Q: What does r2SCAN+D3(BJ) give for Hg incorporated on the As sublattice (site 1 of 2) in monoclinic arsenic selenide (site fraction 1/16)?
A: The substitutional energy is 1.10 eV.

Q: What does r²SCAN give for Ni incorporated on the Co sublattice in HfCoSi in P4/nmm (site fraction 1/8)?
A: The substitutional energy is -0.16 eV.